clean Cu2O(111) surface, ordered monolayer of the phosphonic acid C18H39O3P (R-PO(OH)2 → RPO3H* + H*, R = octadecyl, H* on a surface anion), coverage 3.23 molecules nm⁻², 1 per surface cell by rev-vdW-DF2 (remark: this kind of calculation missed its lab check; a non-stoichiometric surface may be more stable; includes a rearrangement of the surface) => monolayer height, measured from the uncoated surface's highest atom to the molecules' highest atom with H omitted 16.7 Å
(100)-oriented silicon (2x1 reconstruction, each dimer atom passivated by one hydrogen atom), ordered monolayer of the alkene C6H12 (Si-H* + R-CH=CH2 → Si-CH2CH2R*, R = butyl), coverage 3.38 molecules nm⁻², 2 per surface cell by rev-vdW-DF2 (remark: this kind of calculation missed its lab check) => monolayer height, measured from the uncoated surface's highest atom to the molecules' highest atom with H omitted 5.2 Å
bare Cu(111) substrate, ordered monolayer of the carboxylic acid C12H24O2 (R-COOH → RCOO* + ½ H2, R = undecyl), coverage 3.64 molecules nm⁻², 1 per surface cell by rev-vdW-DF2 (remark: this kind of calculation missed its lab check) => monolayer height, measured from the uncoated surface's highest atom to the molecules' highest atom with H omitted 12.5 Å
pristine α-Al2O3(0001), ordered monolayer of the phosphonic acid C11H23O3P (R-PO(OH)2 → RPO3H* + H*, R = undec-10-enyl, H* on a surface anion), coverage 5.11 molecules nm⁻², 1 per surface cell by rev-vdW-DF2 (remark: this kind of calculation missed its lab check; protons moved, so the layer isn't quite the equation's product; includes a rearrangement of the surface) => monolayer height, measured from the uncoated surface's highest atom to the molecules' highest atom with H omitted 15.0 Å
bare (-111) surface of the monoclinic polymorph of HfO2, ordered monolayer of the carboxylic acid C13H26O2 (R-COOH → RCOO* + H*, R = dodecyl, H* on a surface anion), coverage 4.58 molecules nm⁻², 2 per surface cell by rev-vdW-DF2 (remark: this kind of calculation missed its lab check) => monolayer height, measured from the uncoated surface's highest atom to the molecules' highest atom with H omitted 13.3 Å
bare Mo(110), ordered monolayer of the phosphonic acid C12H11O3P (R-PO(OH)2 → RPO3H* + ½ H2, R = biphenyl-4-yl), 3.58 molecules per nm², 1 per cell by rev-vdW-DF2 (remark: this kind of calculation missed its lab check) => monolayer height, measured from the uncoated surface's highest atom to the molecules' highest atom with H omitted 9.8 Å
bare Rh(111) substrate, ordered monolayer of the thiol C18H38S (R-SH → RS* + ½ H2, R = octadecyl), coverage 5.36 molecules nm⁻², 1 per surface cell by rev-vdW-DF2 (remark: this kind of calculation missed its lab check) => monolayer height, measured from the uncoated surface's highest atom to the molecules' highest atom with H omitted 24.9 Å
bare (001) surface of the monoclinic polymorph of WO3, ordered monolayer of the phosphonic acid C11H25O4P (R-PO(OH)2 → RPO3H* + H*, R = 11-hydroxyundecyl, H* on a surface anion), coverage 3.69 molecules nm⁻², 2 per surface cell by rev-vdW-DF2 (remark: this kind of calculation missed its lab check; protons moved, so the layer isn't quite the equation's product) => monolayer height, measured from the uncoated surface's highest atom to the molecules' highest atom with H omitted 11.1 Å
bare Ag(111), ordered monolayer of the thiol C10H5F17S (R-SH → RS* + ½ H2, R = 1H,1H,2H,2H-perfluorodecyl), 2.32 molecules per nm², 1 per cell by rev-vdW-DF2 (remark: this kind of calculation missed its lab check; without the metal adatoms that real thiolates bind) => monolayer height, measured from the uncoated surface's highest atom to the molecules' highest atom with H omitted 10.6 Å
bare (101)-oriented anatase TiO2 substrate, ordered monolayer of the alcohol C12H26O (R-OH → RO* + H*, R = dodecyl, H* on a surface anion), coverage 2.58 molecules nm⁻², 1 per surface cell by rev-vdW-DF2 (remark: this kind of calculation missed its lab check; protons moved, so the layer isn't quite the equation's product) => monolayer height, measured from the uncoated surface's highest atom to the molecules' highest atom with H omitted 8.1 Å
bare TiN(100), ordered monolayer of the carboxylic acid C5H10O2 (R-COOH → RCOO* + ½ H2, R = butyl), 4.48 molecules per nm², 2 per cell by rev-vdW-DF2 (remark: this kind of calculation missed its lab check) => monolayer height, measured from the uncoated surface's highest atom to the molecules' highest atom with H omitted 6.7 Å
bare Co(0001) substrate, ordered monolayer of the phosphonic acid C11H25O4P (R-PO(OH)2 → RPO3H* + ½ H2, R = 11-hydroxyundecyl), coverage 4.76 molecules nm⁻², 1 per surface cell by rev-vdW-DF2 (remark: this kind of calculation missed its lab check) => monolayer height, measured from the uncoated surface's highest atom to the molecules' highest atom with H omitted 17.0 Å
bare Au(111) substrate, ordered monolayer of the carboxylic acid C9H18O2 (R-COOH → RCOO* + ½ H2, R = octyl), coverage 4.58 molecules nm⁻², 1 per surface cell by rev-vdW-DF2 (remark: this kind of calculation missed its lab check; without the herringbone reconstruction) => monolayer height, measured from the uncoated surface's highest atom to the molecules' highest atom with H omitted 11.1 Å
bare W(110) substrate, ordered monolayer of the carboxylic acid C7H6O2 (R-COOH → RCOO* + ½ H2, R = phenyl), coverage 3.54 molecules nm⁻², 1 per surface cell by rev-vdW-DF2 (remark: this kind of calculation missed its lab check; a carboxylate has bent over, and binds through its carbon too) => monolayer height, measured from the uncoated surface's highest atom to the molecules' highest atom with H omitted 5.5 Å
bare AlN(10-10), ordered monolayer of the thiol C8H18S (R-SH → RS* + H*, R = octyl, H* on a surface anion), 4.32 molecules per nm², 2 per cell by rev-vdW-DF2 (remark: this kind of calculation missed its lab check) => monolayer height, measured from the uncoated surface's highest atom to the molecules' highest atom with H omitted 10.6 Å
OH-terminated α-quartz SiO2(0001) with 9.7 geminal OH groups per nm², ordered monolayer of the aminosilane C6H17NSi (O-H* + R-SiMe2(NMe2) → O-SiMe2R* + HNMe2, R = ethyl), coverage 1.95 molecules nm⁻², 2 per surface cell by rev-vdW-DF2 (remark: this kind of calculation missed its lab check) => monolayer height, measured from the uncoated surface's highest atom to the molecules' highest atom with H omitted 2.8 Å
bare Pt(111) substrate, ordered monolayer of the thiol C4H10S (R-SH → RS* + ½ H2, R = butyl), coverage 3.75 molecules nm⁻², 1 per surface cell by rev-vdW-DF2 (remark: this kind of calculation missed its lab check) => monolayer height, measured from the uncoated surface's highest atom to the molecules' highest atom with H omitted 5.3 Å
bare Ta(110) substrate, ordered monolayer of the phosphonic acid C4H11O3P (R-PO(OH)2 → RPO3H* + ½ H2, R = butyl), coverage 3.72 molecules nm⁻², 2 per surface cell by rev-vdW-DF2 (remark: this kind of calculation missed its lab check) => monolayer height, measured from the uncoated surface's highest atom to the molecules' highest atom with H omitted 6.3 Å
bare Ru(0001) substrate, ordered monolayer of the alkyne C6H10 (R-C≡CH → RCC* + ½ H2, R = butyl), coverage 4.54 molecules nm⁻², 2 per surface cell by rev-vdW-DF2 (remark: this kind of calculation missed its lab check) => monolayer height, measured from the uncoated surface's highest atom to the molecules' highest atom with H omitted 5.8 Å
bare (-111) surface of the monoclinic polymorph of ZrO2, ordered monolayer of the thiol C4H10S (R-SH → RS* + H*, R = butyl, H* on a surface anion), coverage 2.25 molecules nm⁻², 1 per surface cell by rev-vdW-DF2 (remark: this kind of calculation missed its lab check) => monolayer height, measured from the uncoated surface's highest atom to the molecules' highest atom with H omitted 2.9 Å
4H-SiC(0001), with one OH on each top Si atom, ordered monolayer of the silanetriol C18H40O3Si (O-H* + R-Si(OH)3 → O-Si(OH)2R* + H2O, R = octadecyl), coverage 3.49 molecules nm⁻², 2 per surface cell by rev-vdW-DF2 (remark: this kind of calculation missed its lab check; on the hexagonally stacked one of this polytype's two terraces; the silanes aren't cross-linked; a proton has passed between the heads, so the equation gives their average form) => monolayer height, measured from the uncoated surface's highest atom to the molecules' highest atom with H omitted 15.9 Å